harmonic transition-state theory on r²SCAN+rVV10//rev-vdW-DF2 predicts that the elementary step Mo(NH)Br₃* → Mo(HBr)NBr₂* on β-Mo₂N(001) with Mo/N termination (remark: the same calculation in rev-vdW-DF2 missed its lab check on barriers; the program warned about an electronic state) has a log10 k_f(200 °C) in s⁻¹ of -15.1, a log10 k_f(300 °C) in s⁻¹ of -10.0 and a log10 k_f(400 °C) in s⁻¹ of -6.3.

harmonic transition-state theory on RPBE//rev-vdW-DF2 gives the reaction Al(CH3)2BrCl* + TiBr3* → Ti(CH3)Br3* + Al(CH3)BrCl* on Al-terminated Al3Ti(110) (remark: the program warned about an electronic state; the saddle is only one stage's, and another may be higher; DFT didn't follow the whole path) a log10 k_fwd (s⁻¹ per site, unit coverages) at 200 °C of -0.4, a log10 k_fwd (s⁻¹ per site, unit coverages) at 300 °C of 1.7 and a log10 k_fwd (s⁻¹ per site, unit coverages) at 400 °C of 3.2.